Computed values

Mg5ZnO6 in P-3m1 was studied in HSE06, where its computed minimum vertical band gap equals 5.375 eV.
SiC (silicon carbide) in P4_2/mnm (-3% uniaxial deformation along [100]) was studied in GW (G0W0 from r²SCAN), where its computed minimum vertical band gap equals 3.654 eV. When unstrained SiC (3C, F-43m) is measured, the smallest direct gap is 6.0 eV (298 K).